Compound  Symmetry  Functional  Result
C11H16O2S5  P2_1, no. 4  r²SCAN+rVV10  splitting of the top two valence bands 0.00 eV
Sn6Ru4Y  I-42m, no. 121  r2SCAN  orbital-resolved DOS at E_F for Y 4d (eV⁻¹ per Y atom) 0.58; orbital-resolved DOS at E_F for Ru 4d (eV⁻¹ per Ru atom) 0.92; orbital-resolved DOS at E_F for Sn 5s (eV⁻¹ per Sn atom) 0.031; orbital-resolved DOS at E_F for Sn 5p (eV⁻¹ per Sn atom) 0.36
Sn2PaRb3S6  C2/m, no. 12  r²SCAN+rVV10  ΔE_hull 0.0 meV atom⁻¹; cohesive energy 4.22 eV atom⁻¹; density 4.48 g/cm3; formation energy with SOC -1.328 eV atom⁻¹
CuRa2Cl6  P2_1/c, no. 14  r²SCAN+U+rVV10  Cu–Cl nearest-neighbor distance 2.30 Å; Ra–Cl nearest-neighbor distance 3.19 Å
Mn2TiSe6  C2/m  HSE06  theoretical lowest direct bandgap 0.28 eV
SnSrBa2O  Imma, no. 74  r²SCAN+rVV10  CIE L* 67; a* coordinate in CIELAB color space 0.00; CIELAB b* -1; C*_ab 1
AlGa2La  Cmcm, no. 63  r2SCAN  CIE L* 84; a* coordinate in CIELAB color space 1; CIELAB b* 4; C*_ab 4
AuCuF6  P2_1/c, no. 14  r2SCAN  elastic stiffness C11 45.7 GPa; elastic stiffness C12 29.8 GPa; elastic stiffness C13 -11.7 GPa; elastic stiffness C22 66.9 GPa; elastic stiffness C23 2.8 GPa; elastic stiffness C33 110 GPa